Within PET-OMat-S (machine-learned potential), Ga7NP3Sb3 (R3m) is found to have a cell volume per atom of 23.3 Å^3/atom.

LiSSeTl (Cc, #9) was studied in DFT-HSE06, where its lattice parameter a equals 8.322 Å, its b-axis lattice constant equals 8.322 Å, its lattice parameter c equals 7.168 Å, its density equals 5.270 g cm⁻³, its avg. NN distance r_NN equals 2.492 Å and its conventional-cell β equals 125.1 °.

Cd2SrWO6 (C2/m) was studied in DFT-PBEsol, where its computed min. direct gap equals 1.974 eV.

Within DFT-HSE06, LiNaSe (P42/mmc, #131) is found to have a cell volume per atom of 22.5 Å^3/atom.

Within DD-r2SCANH, Ca4Po3Te (Pm-3m) is found to have a computed E_g of 2.63 eV.

Al3AsBP3 (Pmm2, #25) (+1.5% biaxial strain in the (001) plane) was studied in mBEEF, where its total energy per atom referenced to zero strain equals 4.166 meV per atom and its average in-plane stress (σ_xx + σ_yy)/2 (tensile > 0) equals 2.416 GPa.

BaF6W (P312, #149) was studied in DFT-PBEsol, where its lowest optical-branch frequency at the BZ center (negative for an imaginary mode) equals 10.49 cm^-1.

Sr4Au4In3Ag (P1) was studied in DFT-PBEsol, where its bulk modulus B_0 equals 54 GPa.

SrMgMnPt2 (I-4m2) was studied in DFT-PBEsol (remark: not the ground state), where its elastic modulus C13 equals 75.14 GPa, its elastic modulus C33 equals 151.2 GPa, its elastic modulus C44 equals 36.25 GPa, its maximum atom-resolved spin moment equals 3.844 μB, its VRH Poisson's ratio equals 0.330 and its polycrystalline longitudinal sound velocity equals 3.788 km/s.

Br6GeK2Pb (R3, #146) was studied in DFT-HSE06, where its enthalpy of formation equals -1.28 eV atom⁻¹.

Within DFT-r2SCAN, GeSiTa2Zr2 (Imma, #74) (-1% biaxial strain in the (001) plane) (remark: without LO-TO splitting) is found to have a highest-frequency Γ mode without LO–TO splitting of 349 cm^-1.

Experiment gives unstrained Bi2Ti4O11 (monoclinic, C2/c) an optical gap of 3.24 eV (powder, UV-Vis diffuse reflectance). bismuth tetratitanate (Bi2Ti4O11) (C2/m, #12) (-1% biaxial strain in the (001) plane) was studied in DFT-HSE06, where its computed E_g equals 3.59 eV.

Ag4Mg3Sc (P4/mmm, #123) was studied in r2SCAN+D3(BJ)-ATM, where its enthalpy of formation equals -0.22 eV atom⁻¹.

Within DFT-PBEsol, NiRhTaZn (I-4m2, #119) is found to have a cell volume per atom of 13.5 Å^3/atom.

CNbS2Ta (C2/m, #12) (on the lattice of TaNbCSe2) was studied in HISS, where its computed E_g equals 0.00 eV.

Se6TaTiZr (P3m1, #156) was studied in r2SCAN+rVV10, where its enthalpy of formation equals -1.24 eV atom⁻¹.